Simulation summary

We ran r2SCAN with HSE06 band edges on antisite Cd on the Rb sublattice (Cd_Rb) in CsRb2CdH5 (I4/mcm) and found that its ZPL position for hole capture by a center of charge -1 is 1.93 eV, its relaxation energy for hole capture in charge state -1 is 1.40 eV, its average vibrational quantum for hole capture by a center of charge -1 is 42 meV, its S (Huang–Rhys, lower bound) for h⁺ capture at q = -1 is 33.8 and its classical nonradiative hole-trapping barrier (defect charge -1 before capture) is 0.05 eV.

We ran r2SCAN+rVV10 with HSE06 band edges on a native Te interstitial (Te_i) in Y4GeTe4 (C2/m) (in the growth that favours it most) (remark: further charges may be stable) and found that its E_f(q = 0, EF = E_VBM) is 2.64 eV.

When the (001) Ca2Fe(PO4)2·4H2O surface (P-1) (outermost layer O, subsurface OH, from the bulk band edges) is calculated with r2SCAN+U, the VBM depth below vacuum is 6.06 eV.

When Mg vacancy in MgGe2O5 (P-1) is calculated with r2SCAN with HSE06 band edges, the (-1/-2) thermodynamic transition level above the valence band edge is 2.07 eV and the (-1/-2) thermodynamic transition level below the conduction band edge is 2.59 eV.

When a Si vacancy (V_Si) in SiP2O7 (silicon pyrophosphate) (P63/m) is calculated with r2SCAN with HSE06 band edges, the N_unpaired (q = -4) is 0.00.

We ran DFT (r2SCAN) on the (211) A15 Nb3Bi surface (outermost layer Nb, subsurface NbBi) and found that its displacement of surface niobium atoms away from the middle of the slab is -0.35 Å.

We ran r2SCAN+rVV10 with HSE06 band edges on an interstitial H atom (H_i) in BaTe2F10 (C2/c) and found that its (+1/-1) thermodynamic transition level above the valence band edge is 3.91 eV and its (+1/-1) thermodynamic transition level below the conduction band edge is 2.65 eV.

When a Ca–H defect pair (Ca_Zr–H_i) in monoclinic zirconium dioxide is calculated with hybrid DFT (HSE06), the metastable (0/-1) thermodynamic transition level above the valence band edge is 0.69 eV, the metastable (0/-1) thermodynamic transition level below the conduction band edge is 4.52 eV, the metastable (-2/-3) thermodynamic transition level above the valence band edge is 2.81 eV and the metastable (-2/-3) thermodynamic transition level below the conduction band edge is 2.39 eV.